Calculated properties

r2SCAN's bands fitted to HSE06's (with spin-orbit coupling) gives Cd5OS4 in No. 119 an energy gap Eg of the band structure used, at the HSE06+SOC level of 1.72 eV. r2SCAN's bands fitted to HSE06's (with spin-orbit coupling) predicts that Cu4CdZnO8 in No. 82 (temperature: 900, bands: hse06, carriers: electrons, doping: 19) has an energy gap Eg of the band structure used, at the HSE06+SOC level of 1.83 eV. r2SCAN's bands fitted to HSE06's (with spin-orbit coupling) gives lanthanum tungsten nitride in No. 161 (temperature: 600, bands: hse06, carriers: holes, doping: 19) an energy gap Eg of the band structure used, at the HSE06+SOC level of 1.91 eV. r2SCAN's bands fitted to HSE06's (with spin-orbit coupling) gives RuTe2 in Pa-3 (temperature: 600, bands: hse06, carriers: holes, doping: 21) an energy gap Eg of the band structure used, at the HSE06+SOC level of 0.72 eV. r2SCAN's bands fitted to HSE06's (with spin-orbit coupling) gives Hg2AsP3 in Pc (temperature: 600, bands: hse06, carriers: holes, doping: 19) an energy gap Eg of the band structure used, at the HSE06+SOC level of 1.60 eV. r2SCAN's bands fitted to HSE06's (with spin-orbit coupling) predicts that Rb2GaAlSn4 in No. 4 (temperature: 900, bands: hse06, carriers: holes, doping: 19) has an energy gap Eg of the band structure used, at the HSE06+SOC level of 0.78 eV. r2SCAN's bands fitted to HSE06's (with spin-orbit coupling) predicts that bismuth disulfide in No. 12 has an energy gap Eg of the band structure used, at the HSE06+SOC level of 1.23 eV. r2SCAN's bands fitted to HSE06's (with spin-orbit coupling) predicts that SrCuP3 in P212121 (temperature: 600, bands: hse06, carriers: holes, doping: 19) has an energy gap Eg of the band structure used, at the HSE06+SOC level of 1.34 eV. r2SCAN's bands fitted to HSE06's (with spin-orbit coupling) gives AgCuB2Se4 in No. 17 (temperature: 900, bands: hse06, carriers: electrons, doping: 19) an energy gap Eg of the band structure used, at the HSE06+SOC level of 2.41 eV. r2SCAN's bands fitted to HSE06's (with spin-orbit coupling) gives Pt4SnGe3Te4 in No. 146 (temperature: 300, bands: hse06, carriers: holes, doping: 19) an energy gap Eg of the band structure used, at the HSE06+SOC level of 0.40 eV. r2SCAN's bands fitted to HSE06's (with spin-orbit coupling) gives LiNbO3-type ZnSnO3 in R3c (temperature: 300, bands: hse06, carriers: electrons, doping: 19) an energy gap Eg of the band structure used, at the HSE06+SOC level of 3.14 eV. r2SCAN's bands fitted to HSE06's (with spin-orbit coupling) predicts that Mg5ZnSb4 in No. 6 has an energy gap Eg of the band structure used, at the HSE06+SOC level of 0.14 eV. r2SCAN's bands fitted to HSE06's (with spin-orbit coupling) gives BaCaSn in Pnma (temperature: 600, bands: hse06, carriers: electrons, doping: 19) an energy gap Eg of the band structure used, at the HSE06+SOC level of 0.57 eV. r2SCAN's bands fitted to HSE06's (with spin-orbit coupling) predicts that AlTe in P63/mmc (temperature: 300, bands: hse06, carriers: electrons, doping: 19) has an energy gap Eg of the band structure used, at the HSE06+SOC level of 1.39 eV. r2SCAN's bands fitted to HSE06's (with spin-orbit coupling) gives Te4S in No. 5 (temperature: 300, bands: hse06, carriers: electrons, doping: 19) an energy gap Eg of the band structure used, at the HSE06+SOC level of 0.79 eV. r2SCAN's bands fitted to HSE06's (with spin-orbit coupling) gives CdZnAs4 in No. 22 (temperature: 600, bands: hse06, carriers: electrons, doping: 19) an energy gap Eg of the band structure used, at the HSE06+SOC level of 1.12 eV.